Calculated properties

Task: estimate the r²SCAN+rVV10 result for a surface Si atom (bonded to 3 O, and to F of the adsorbate; 1.5 Å below the adsorbate-free surface's top heavy atom) beside reacted F2 (split into 2 × F (on Si)) on dehydrated amorphous SiO2 with strained, exposed Si sites and 1.4 free OH/nm² (adsorbate coverage of 0.69 per nm²) (remark: one small patch, and a learned potential made the glass; the surface is metastable, as it has a lower form; other products may be lower).
Answer: shortest bond length Si-O 1.63 Å, longest bond length Si-O 1.66 Å and bond length Si-F (to the adsorbate) 1.57 Å

Q: What does r²SCAN+rVV10 give for a Si atom (bonded to 3 O and C) of gaseous trimethoxy(propyl)silane (Si(nPr)(OMe)3) (single molecule in vacuum)?
A: The shortest bond length Si-O is 1.63 Å, the longest bond length Si-O is 1.64 Å and the bond length Si-C is 1.85 Å.

Task: estimate the r²SCAN+rVV10 result for a Si atom (bonded to 3 O and C, and to O of the surface) of intact adsorbed SiPh(OMe)3 on hydroxylated monoclinic HfO2(-111), with 2.3 terminal OH and 2.3 bridging OH per nm² (coverage 0.76 per nm²).
Answer: shortest bond length Si-O 1.68 Å, longest bond length Si-O 1.74 Å, bond length Si-C 1.86 Å, bond length Si-O (to the surface) 1.92 Å and height above the adsorbate-free surface's top heavy atom 0.9 Å

Q: What does r²SCAN+rVV10 give for a Si atom (bonded to 4 O, and to Ni of the surface) of intact adsorbed Si(OEt)4 on bare NiAl(110) (coverage 1.08 per nm²) (remark: partly dissociated, with a bond stretched by over 18%)?
A: The shortest bond length Si-O is 1.66 Å, the longest bond length Si-O is 1.95 Å, the bond length Si-Ni (to the surface) is 2.21 Å and the height above the adsorbate-free surface's top heavy atom is 2.0 Å.

Task: estimate the r²SCAN+rVV10 result for a Si atom (in C8H11O2Si; bonded to 2 O and C, and to N of the surface) of the adsorbed product of the step N-H* + SiPh(OMe)3 → N-SiPh(OMe)2* + MeOH on NH2/NH-terminated β-Si3N4(0001) with 6.0 NH2 nm⁻² and 6.0 NH nm⁻² (adsorbate coverage of 0.67 per nm²) (remark: the product may have lower forms).
Answer: shortest bond length Si-O 1.64 Å, longest bond length Si-O 1.65 Å, bond length Si-C 1.86 Å, bond length Si-N (to the surface) 1.70 Å and height above the adsorbate-free surface's top heavy atom 1.7 Å

Task: estimate the r²SCAN+rVV10 result for a Si atom (bonded to 4 O) of intact adsorbed Si(OEt)4 on adsorbate-free Ru (0001) facet (adsorbate coverage of 0.99 per nm²).
Answer: shortest bond length Si-O 1.63 Å, longest bond length Si-O 1.64 Å and height above the adsorbate-free surface's top heavy atom 2.9 Å